Calculated properties

With r2SCAN+D3(BJ), we obtain for orthorhombic B$_3$N$_2$P in Amm2, orthorhombic a mean electron mass of 0.27 m_e. With PET-OMat-S (machine-learned potential), we obtain for Mg3Cd3P4 in P-42m an energy of formation of -0.18 eV/atom. Calculations on tetragonal Li$_2$NbO$_7$SrTa in I4mm, tetragonal (-3% axial strain along [001] at fixed cross-section) with MACE-MPA-0 (machine-learned potential) yield an energy relative to the unstrained cell of 3.967 meV/atom and a uniaxial stress, positive in tension of -3.419 GPa. Calculations on 4H-CSi in P6$_3$mc, hexagonal (uniaxial [1-100] strain of +1.6%) with GGA-PBEsol yield a lattice constant a of 3.118 Å, a lattice constant c of 10.08 Å, a density of 3.169 g/cm³, a mean distance to the nearest neighbour of 1.893 Å, a shortest distance from C to its first shell of neighbours of 1.892 Å and a longest distance from C to its first shell of neighbours of 1.906 Å. When unstrained CSi (4-layer polytype, P63mc) is measured, the density is 3.18 g/cm³ (ceramic, sintered, mixed 4H/6H, powder with 0.38 wt% O). When unstrained CSi (4H, P63mc) is measured, a = 3.081, c = 10.085 Å.